{"compound": "amorphous InGaZnO4 of low density (4.75 g/cm³)", "system": "Zn atom (bonded to 3 O at 1.84 to 1.96 Å), defect-free, quenched sample 7", "method": "HSE06 on r2SCAN geometries", "remark": "such values missed their lab check; a learned potential made the glass", "quadrupole coupling C_Q of ⁶⁷Zn [MHz]": 53.3}